{"formula": "hcp copper(10-10) slab", "case": "6.6 Å thin film", "expt.": "Cu (Fm-3m): mean surface energy 1.7 J/m² (solid-vapor)", "xc": "WC", "remark": "doubtful: it includes the strain energy of another functional's geometry", "surface energy [J/m2]": 1.7}
{"formula": "hexagonal LaPt₂Zn", "sg": "P6₃/mmc", "case": "Al at the Zn position (Al_Zn) (site 1 of 3), site fraction 1/6", "xc": "PET-MAD-S 1.6 (machine-learned potential)", "substitution energy [eV]": -0.7}
{"formula": "Zn2STe", "sg": "R3m", "case": "(11-20) surface, 8.1 Å film", "xc": "PBE0@PBE", "ionization energy [eV]": 6.4}
{"formula": "monoclinic InGa₃Al₂As₄N₂", "sg": "Cm", "xc": "DFT (PBE)", "mean distance from N to its 4 nearest neighbours [Å]": 2.072, "mean distance from As to its 4 nearest neighbours [Å]": 2.492}
{"formula": "monoclinic Na₂Nb₄O₁₁", "sg": "C2/m", "case": "Cu at the Na position (Cu_Na), site fraction 1/4", "xc": "DFT (PBE)", "remark": "doubtful: it includes the strain energy of another functional's geometry", "substitution energy [eV]": 3.3}
{"formula": "H4AsF", "sg": "P63mc", "case": "Se substituting for F, 1 in 6", "xc": "DFT (PBE)", "net spin moment of the cell [μB]": 1}
{"formula": "GdGaO3", "sg": "R3c", "xc": "DFT-LDA", "computed band gap [eV]": 2.9}
{"formula": "tetragonal LaIrP(110) slab", "sg": "I4₁md", "case": "4.4 Å thin film", "xc": "DFT (PBEsol)", "mean distance to the nearest neighbour [Å]": 2.447, "distance between the film's outermost nuclei [Å]": 2.991, "shortest distance between two atoms [Å]": 2.217}
{"formula": "Mg3Al", "sg": "P63/mmc", "xc": "DFT (PBEsol)", "highest zone-centre vibration of the computed cell [cm⁻¹]": 278.4}
{"formula": "W2B", "sg": "I4/mcm", "case": "neutral N interstitial, 24-atom cell", "xc": "r2SCAN meta-GGA", "largest shift of a host atom [Å]": 0.293}
{"formula": "NbWGe₂Si₂", "case": "(100) surface slab, film thickness ~12 Å, plane indexed on the ordered lattice", "xc": "DFT (PBEsol)", "density of states within about 0.2 eV of the Fermi level [states/eV per atom]": 0.567}
{"formula": "tetragonal HgAl₂S₄", "sg": "I4₁/amd", "case": "Bi at the Hg position (Bi_Hg), site fraction 1/4", "xc": "DFT (PBE)", "lattice constant a [Å]": 7.412, "lattice constant c [Å]": 10.53, "mean distance from the doped site to its 4 nearest neighbours [Å]": 2.663, "change in volume per atom [%]": 2.956}
{"formula": "ScAl3O6", "sg": "Cm", "case": "neutral O vacancy (next to 3 Al and 1 Sc), 30-atom cell", "xc": "HSE03", "computed widest gap near the Fermi level [eV]": 3.181, "computed gap between filled and empty levels [eV]": 3.181}
{"formula": "hexagonal magnesium telluride(10-10) slab", "sg": "P6₃mc", "case": "7.9 Å thin film", "xc": "DFT (PBEsol)", "surface energy [J/m2]": 0.4}
{"formula": "monoclinic SnGe₄Se₂Te₃(010) slab", "sg": "Cm", "case": "6.2 Å thin film", "xc": "DFT-LDA", "electron affinity [eV]": 4.4}
{"formula": "h-magnesia", "case": "neutral Mg-site vacancy (V_Mg), Mg-rich environment, 32 atoms per supercell", "xc": "PBE+D3(BJ)", "remark": "doubtful: it includes the strain energy of another functional's geometry", "defect formation energy [eV]": 9.0}